CCSD(T)//ωB97X-D3(BJ) gives the gas-phase dissociative ionization e⁻ + GeH2(SMe2) → GeH(SMe2) + H⁺ + 2 e⁻ (remark: not checked against measurements) a reaction threshold energy from thermochemistry at 0 K of 16.59 eV.
ωB97M-V//ωB97X-D3(BJ) predicts that the gas-phase dissociative ionization e⁻ + AlHBr → AlH⁺ + Br + 2 e⁻ (remark: not checked against measurements) has a reaction threshold energy from thermochemistry at 0 K of 10.98 eV.
B2GP-PLYP-D3(BJ)//ωB97X-D3(BJ) gives the gas-phase dissociative ionization e⁻ + Hf(SiMe3)Cl3 → HfCl3⁺ + SiMe3 + 2 e⁻ (remark: not checked against measurements) a reaction threshold energy from thermochemistry at 0 K of 10.55 eV.
B2GP-PLYP-D3(BJ)//ωB97X-D3(BJ) predicts that the gas-phase dissociative ionization e⁻ + HfCl(OEt) → Hf(OEt) + Cl⁺ + 2 e⁻ (remark: not checked against measurements; the spin-orbit correction may lower a closed shell slightly too much) has a reaction threshold energy from thermochemistry at 0 K of 18.18 eV.
PBE0-D3(BJ)//ωB97X-D3(BJ) gives the gas-phase ion-pair formation e⁻ + ZrCl3(dmp) → ZrCl3⁻ + dmp⁺ (rearranged) + e⁻ (dmp: 3-dimethylaminopropyl) (remark: not checked against measurements; a ground state's spin is unsure) a reaction threshold energy from thermochemistry at 0 K of 7.39 eV.
PBE0-D3(BJ)//ωB97X-D3(BJ) predicts that the gas-phase dissociative ionization e⁻ + GeMe3(OCH2CF3) → GeMe2(OCH2CF3)⁺ + CH3 + 2 e⁻ (remark: not checked against measurements) has a reaction threshold energy from thermochemistry at 0 K of 9.79 eV.
B2GP-PLYP-D3(BJ)//ωB97X-D3(BJ) predicts that electron-impact ion-pair formation from gas-phase LaBr₂ giving LaBr⁺ and Br⁻ (remark: not checked against measurements) has a reaction threshold energy from thermochemistry at 0 K of 7.12 eV.
r2SCAN-D4//ωB97X-D3(BJ) gives the gas-phase dissociative ionization e⁻ + RhHCl → RhH⁺ + Cl + 2 e⁻ (remark: not checked against measurements) a reaction threshold energy from thermochemistry at 0 K of 11.99 eV.
PBE0-D3(BJ)//ωB97X-D3(BJ) gives the gas-phase dissociative electron attachment e⁻ + Hf(NMe2)3(OiPr) → Hf(NMe2)2(OiPr) + NMe2⁻ (remark: not checked against measurements) a reaction threshold energy from thermochemistry at 0 K of 3.51 eV.
ωB97M-V//ωB97X-D3(BJ) predicts that the gas-phase dissociative electron attachment e⁻ + Ni(allyl) → Ni⁻ + allyl (remark: not checked against measurements) has a reaction threshold energy from thermochemistry at 0 K of 0.95 eV.
PBE0-D3(BJ)//ωB97X-D3(BJ) gives the gas-phase dissociative electron attachment e⁻ + CuCp(py) → CuCp⁻ + pyridine (py: pyridine) (remark: not checked against measurements; a structure keeps a stray imaginary mode) a reaction threshold energy from thermochemistry at 0 K of 0.77 eV.
B2GP-PLYP-D3(BJ)//ωB97X-D3(BJ) predicts that the gas-phase dissociative electron attachment e⁻ + Ru(EtCp) → Ru⁻ + EtCp (remark: not checked against measurements; an atom's spin-orbit lowering may be too small) has a reaction threshold energy from thermochemistry at 0 K of 2.58 eV.
r2SCAN-D4//ωB97X-D3(BJ) predicts that electron-impact ion-pair formation from gas-phase TaHF₂ giving TaF₂⁺ and H⁻ (remark: not checked against measurements; a ground state's spin is unsure) has a reaction threshold energy from thermochemistry at 0 K of 10.48 eV.
B2GP-PLYP-D3(BJ)//ωB97X-D3(BJ) gives the gas-phase dissociative electron attachment e⁻ + Se(iPr)Cl → SeCl + iPr⁻ (remark: not checked against measurements) a reaction threshold energy from thermochemistry at 0 K of 2.87 eV.
B2GP-PLYP-D3(BJ)//ωB97X-D3(BJ) gives electron-impact ion-pair formation from gas-phase GeCl₂I giving GeCl₂⁺ and I⁻ (remark: not checked against measurements) a reaction threshold energy from thermochemistry at 0 K of 8.00 eV.
PBE0-D3(BJ)//ωB97X-D3(BJ) predicts that the gas-phase dissociative electron attachment e⁻ + APTES → CH3CH2OSi(OCH2CH3)CH2CH2CH2NH2⁻ + OEt (parent molecule: (3-aminopropyl)triethoxysilane) (remark: not checked against measurements; a structure keeps a stray imaginary mode) has a reaction threshold energy from thermochemistry at 0 K of 3.69 eV.
r2SCAN-D4//ωB97X-D3(BJ) gives the gas-phase dissociative electron attachment e⁻ + BMe2Cl → BMeCl⁻ + CH3 (remark: not checked against measurements) a reaction threshold energy from thermochemistry at 0 K of 3.76 eV.
ωB97M-V//ωB97X-D3(BJ) predicts that the gas-phase ion-pair formation e⁻ + ReMe4 → ReMe3⁺ + CH3⁻ + e⁻ (remark: not checked against measurements) has a reaction threshold energy from thermochemistry at 0 K of 9.20 eV.
r2SCAN-D4//ωB97X-D3(BJ) gives the fragmentation of gaseous Ir(SiH₃)(CO)₂ into Ir(CO)₂ and SiH₃⁻ upon electron capture (remark: not checked against measurements; includes a large, rough spin-orbit shift) a reaction threshold energy from thermochemistry at 0 K of 1.59 eV.
PBE0-D3(BJ)//ωB97X-D3(BJ) gives the gas-phase dissociative electron attachment e⁻ + Mo(OH)4 → Mo(OH)3⁻ + OH (remark: not checked against measurements) a reaction threshold energy from thermochemistry at 0 K of 2.86 eV.
B2GP-PLYP-D3(BJ)//ωB97X-D3(BJ) predicts that the gas-phase dissociative electron attachment e⁻ + CHBrI → CHBr⁻ + I (remark: not checked against measurements) has a reaction threshold energy from thermochemistry at 0 K of 0.99 eV.
r2SCAN-D4//ωB97X-D3(BJ) predicts that the gas-phase dissociative ionization e⁻ + GeCl3(NEt2) → GeCl3⁺ + NEt2 + 2 e⁻ (remark: not checked against measurements) has a reaction threshold energy from thermochemistry at 0 K of 11.31 eV.
B2GP-PLYP-D3(BJ)//ωB97X-D3(BJ) predicts that the gas-phase dissociative ionization e⁻ + Ru(CO)2(CNMe) → Ru(CO)(CNMe)⁺ + CO + 2 e⁻ (CNMe: methyl isocyanide) (remark: not checked against measurements) has a reaction threshold energy from thermochemistry at 0 K of 8.69 eV.
PBE0-D3(BJ)//ωB97X-D3(BJ) predicts that the gas-phase reaction e + SbHCl₂ → SbCl₂ + H⁺ + 2e (remark: not checked against measurements) has a reaction threshold energy from thermochemistry at 0 K of 16.13 eV.